Calculated properties

[r²SCAN+rVV10//rev-vdW-DF2] surface reaction CH3CH2CH2CH2_ads → CH3CH2CHCH2_ads + H_ads on single-crystal Rh(211) (remark: the same calculation in rev-vdW-DF2 missed its lab check; the slab's lower magnetic state isn't used): intrinsic activation energy of the surface step, from the adsorbed reactant = 0.04 eV